crystal, space group, theory, result
AlAu3, #166, DFT-PBEsol, "DOS near E_F (about ±0.2 eV) 0.280 states/eV per atom; Drude plasma energy ħω_p averaged over directions 5.890 eV; Drude plasma frequency for light polarized in the basal plane 6.106 eV; intraband plasma energy for polarisation parallel to the c axis 5.430 eV; product of resistivity and electron mean free path, averaged over directions 13.87 10⁻¹⁶ Ω m²; basal-plane ρλ 12.34 10⁻¹⁶ Ω m²"
Nb4Zr2C3, #164, DFT (r2SCAN), DOS near E_F (about ±0.2 eV) 0.766 states/eV per atom